Calculated properties

rev-vdW-DF2 predicts that H2O adsorbed on the Si-terminated (10-11) surface of hexagonal MoSi2 has a nearest surface Si distance from adsorbate O of 2.05 Å and an O-H bond length of the adsorbed species of 0.99 Å.